r2SCAN predicts that Tl2Te5 [C2/m] has a D(E) averaged from about 0.2 eV below to about 0.2 eV above E_F of 0.052 states/eV per atom.

rMS-RPBEl gives Ba4AsTe3 [Pm-3m] (on the lattice of Ba4AsSe3) a D(E) averaged from about 0.2 eV below to about 0.2 eV above E_F of 0.573 states/eV per atom.

r2SCAN-L gives MgCu4In [F-43m] a D(E) averaged from about 0.2 eV below to about 0.2 eV above E_F of 0.454 states/eV per atom.

LAK gives PdPt2NiGe2 [P3m1] (P = 1.5 GPa) a D(E) averaged from about 0.2 eV below to about 0.2 eV above E_F of 0.354 states/eV per atom.

r2SCAN predicts that La4Fe4AlGa [C2] has a D(E) averaged from about 0.2 eV below to about 0.2 eV above E_F of 0.842 states/eV per atom, a spin polarization P close to the Fermi level of -31.13 % and a maximum atom-resolved spin moment of 2.568 Bohr magnetons.

v2-sregTM gives Ni2In3 [P-3m1] (-0.75% strain applied along the [11-20] axis) a D(E) averaged from about 0.2 eV below to about 0.2 eV above E_F of 0.337 states/eV per atom.

LAK predicts that V3Cu [Pm-3m] has a D(E) averaged from about 0.2 eV below to about 0.2 eV above E_F of 1.527 states/eV per atom and an average band velocity magnitude at E_F of 2.323 10⁵ m/s.

rev-vdW-DF2 predicts that monoclinic VTe2 (+5.4% shear, axes [100] and [010]) has a D(E) averaged from about 0.2 eV below to about 0.2 eV above E_F of 0.571 states/eV per atom, an energy difference ΔE with respect to the unstrained lattice of 7.651 meV/atom and a shear stress of 1.830 GPa.